First-principles data

We ran vdW-DF-C09 on TiWO4 (#65) and found that its density of electronic states g(E) within roughly 0.2 eV on either side of the Fermi level is 0.587 states/eV per atom.
When Ga3Lu (#221) (ε = +4.5% along [111], all other strain components zero) is calculated with DFT-PBE, the density of electronic states g(E) within roughly 0.2 eV on either side of the Fermi level is 0.387 states/eV per atom, the average electron speed at the Fermi level is 7.696 10⁵ m/s, the strain energy is 13.98 meV atom⁻¹ and the uniaxial stress (tension positive) is 4.600 GPa.